| crystal | case | functional | remark | overall ΔE per removed atom [eV] |
|---|---|---|---|---|
| HfF4(100) | reaction Hf* + 4 F* + CO(g) → Hf vacancy + HfF4(CO)(g) at a top Hf atom (originally bonded to 6 F), 1.52 nm² cell | HSE06-D3(BJ)//r2SCAN+rVV10 | not checked against measurements | 2.92 |